anatase TiO2 (I41/amd), Y on Ti's site next to Y on Ti's site, charge -1, spin 1/2, about C1 symmetry, nucleus: Ti with 6 O at 1.84 to 2.05 Å, 2.05 Å from the atom with the most spin | r2SCAN on HSE06 geometries (remark: in a test radical the isotropic part was over 25% off the all-electron value) | isotropic hyperfine parameter a for ⁴⁷Ti 5.18 MHz | A<sub>dip</sub>(⁴⁷Ti) (A∥ = A<sub>iso</sub> + 2A_dip) -0.23 MHz
ferroelectric orthorhombic hafnium oxide, pair made of H in an interstitial position and Ti at the Hf position, charge 0, spin 1/2, about C1 symmetry, nucleus: Ti with 7 O at 2.08 to 2.34 Å and 1 H at 2.30 Å, part of the defect and with the most spin | HSE06 (remark: transition-metal guests' couplings missed their lab check; much of the isotropic part may be the PAW potential's error; the electron may be partly the host's own; the orbital term is left out, and may be large) | isotropic hyperfine parameter a for ⁴⁷Ti 45.3 MHz
antiferrodistortive strontium titanate, Ir at the Ti position, charge +1, spin 1, about C1 symmetry, nucleus: Ti with 6 O at 1.86 to 2.11 Å, 3.99 Å from the atom with the most spin, mean of 2 alike | PBEsol on HSE06 geometries (remark: hardly checked against measurements for such a metal; some of the distortion may be the host's own) | isotropic hyperfine parameter a for ⁴⁷Ti 0.52 MHz | A<sub>dip</sub>(⁴⁷Ti) (A∥ = A<sub>iso</sub> + 2A_dip) -0.06 MHz
4H-SiC (P63mc), Si on C's site next to Ti on Si's site, 4H polytype, charge +3, spin 1/2, on the quasi-cubic site of C and the quasi-cubic site of Si, about Cs symmetry, nucleus: Ti with 2 Si at 2.25 to 2.29 Å and 4 C at 2.33 to 2.63 Å, part of the defect and with the most spin | HSE06 (remark: transition-metal guests' couplings missed their lab check; the ground state is unsure; much of the isotropic part may be the PAW potential's error; the orbital term is left out, and may be large) | isotropic hyperfine parameter a for ⁴⁷Ti 15.8 MHz
MgO (magnesium oxide) (Fm-3m, No. 225), pair made of a vacant O site and Ti at the Mg position, charge -1, spin 3/2, about C4v symmetry, nucleus: Ti with 5 O at 2.23 to 2.36 Å, part of the defect and with the most spin | r2SCAN on HSE06 geometries (remark: transition-metal guests' couplings missed their lab check; much of the isotropic part may be the PAW potential's error; the orbital term is left out, and may be large; in a test radical the isotropic part was over 25% off the all-electron value) | isotropic hyperfine parameter a for ⁴⁷Ti -3.65 MHz
w-aluminum nitride, pair made of Y at the Al position and Ti at the Al position, charge -1, spin 1, about Cs symmetry, nucleus: Ti with 5 N at 2.04 to 2.69 Å, part of the defect and with the most spin | r2SCAN on HSE06 geometries (remark: transition-metal guests' couplings missed their lab check; much of the isotropic part may be the PAW potential's error; the orbital term is left out, and may be large; in a test radical the isotropic part was over 25% off the all-electron value) | isotropic hyperfine parameter a for ⁴⁷Ti 14.7 MHz